Simulation summary

With rev-vdW-DF2, we obtain for a (11-20)-oriented rhombohedral InAuSeTe surface [#160] (t_film = 4.5 Å) an electron affinity of 3.9 eV. Calculations on a sheet of In2TeSe [Cm] (2 layers) with optB88-vdW (remark: doubtful) yield an electron affinity of 4.4 eV. Calculations on the (11-20) surface of GaAl2P3 [P3m1] (5.8 Å film) with HSE06@PBE yield an electron affinity of 4.9 eV. With HSE06@PBE, we obtain for a thin film exposing the (001) face of SiO2 (≈9 Å thick, O → S substitution at the outermost O sites) an electron affinity of 3.7 eV. With HSE03, we obtain for a (100)-oriented tetragonal AgLi3Cl3Br surface [#107] (t_film = 12.9 Å) an electron affinity of 2.8 eV. Calculations on an atomically thin sheet of α-PtO2 [#164] (4-layer) with LDA yield an electron affinity of 5.9 eV. With MS2, we obtain for an atomically thin sheet of SnGeSe4 an electron affinity of 5.5 eV. Calculations on an atomically thin sheet of rhombohedral Bi2Se3 (3-layer) with PBEsol+D3 yield an electron affinity of 5.0 eV. With PBEsol, we obtain for a (11-20)-oriented trigonal GaAlP2 surface [#156] (t_film = 5.8 Å) an electron affinity of 4.5 eV. Calculations on an atomically thin sheet of rhombohedral GeSb2S2Te2 [#160] (number of layers: 1) with HSE06 (remark: doubtful) yield an electron affinity of 4.7 eV. Calculations on the (110) surface of zinc-blende AlAs [F-43m] (22.3 Å film) with HSE06 yield an electron affinity of 4.1 eV. In the lab, AlAs (zincblende, F-43m) shows an electron affinity of 3.5 eV (298 K). Calculations on a (110)-oriented monoclinic In2Si2O7 surface [#12] (t_film = 10.4 Å) with PBE yield an electron affinity of 4.9 eV. With PBE, we obtain for a (11-20)-oriented rhombohedral In5P3Sb2 surface [#160] (t_film = 4.3 Å) an electron affinity of 3.6 eV. With RPBE, we obtain for the (111) surface of vacancy-ordered double perovskite Cs2SnBr6 [Fm-3m] (6.2 Å film) an electron affinity of 4.2 eV. Calculations on a (010)-oriented monoclinic Ga3InAs3Sb surface [#8] (t_film = 4.2 Å) with WC yield an electron affinity of 3.7 eV. With r²SCAN+D3(BJ), we obtain for an atomically thin sheet of Sb3GaSe4Te2 (remark: doubtful) an electron affinity of 4.5 eV. Calculations on a sheet of SnSSe with HSE06@PBE (remark: doubtful) yield an electron affinity of 5.3 eV. With vdW-DF-cx, we obtain for an atomically thin sheet of monoclinic Sn3Ti2S10 [#12] (number of layers: 1) an electron affinity of 5.6 eV. Calculations on a sheet of PtS2 [P-3m1] (2 layers) with optB88-vdW yield an electron affinity of 5.1 eV. With PBE, we obtain for a (11-20)-oriented trigonal AlGaInAs3 surface [#156] (t_film = 6.2 Å) an electron affinity of 4.6 eV. With WC, we obtain for a (11-20)-oriented rhombohedral CdPbSeTe surface [#160] (t_film = 6.5 Å) an electron affinity of 3.4 eV. Calculations on a (110)-oriented chalcopyrite GaCuSe2 surface (t_film = 4.0 Å) with PBE+D3(BJ) yield an electron affinity of 3.6 eV. Experiment gives GaCuSe2 (I-42d) an electron affinity of 4 eV. Calculations on a sheet of HfSeS [P3m1] (1 layer) with LAK yield an electron affinity of 4.9 eV. With PBE0@PBE, we obtain for a (100)-oriented orthorhombic Cs2Se3 surface [#36] (t_film = 8.1 Å) an electron affinity of 2.7 eV.